* orthorhombic Nb$_{7}$B$_{4}$C$_{4}$ (Immm), crystal structure from r²SCAN, cell edges a, b, c in order of increasing length: DFT-PBEsol ballistic conductance per unit area across the (001) plane 0.157 ×10¹⁵ S/m², ballistic conductance per unit area across the (100) plane 0.477 ×10¹⁵ S/m², ballistic conductance per unit area across the (010) plane 0.420 ×10¹⁵ S/m², ballistic conductance per unit area across the (110) plane 0.430 ×10¹⁵ S/m², ballistic conductance per unit area across the (101) plane 0.475 ×10¹⁵ S/m², ballistic conductance per unit area across the (011) plane 0.418 ×10¹⁵ S/m²
* orthorhombic YCoSi$_{2}$ (Cmcm): r2SCAN + spin-orbit coupling (remark: not checked against measurements) ballistic conductance per unit area across the (001) plane 0.746 ×10¹⁵ S/m², ballistic conductance per unit area across the (100) plane 0.622 ×10¹⁵ S/m², ballistic conductance per unit area across the (010) plane 0.315 ×10¹⁵ S/m², ballistic conductance per unit area across the (110) plane 0.611 ×10¹⁵ S/m², ballistic conductance per unit area across the (101) plane 0.694 ×10¹⁵ S/m², ballistic conductance per unit area across the (011) plane 0.731 ×10¹⁵ S/m²
* orthorhombic TaIr (Pmma): TASK (remark: not checked against measurements; the lattice has imaginary phonons at 295 K in one or more functionals) ballistic conductance per unit area across the (111) plane 0.954 ×10¹⁵ S/m², ballistic conductance per area, mean over all planes 0.836 ×10¹⁵ S/m²
* orthorhombic HfAu$_{3}$ (Pmmn), cell chosen so that a < b: DFT (r2SCAN) (remark: not checked against measurements) ballistic conductance per unit area across the (111) plane 0.514 ×10¹⁵ S/m², ballistic conductance per area, mean over all planes 0.532 ×10¹⁵ S/m²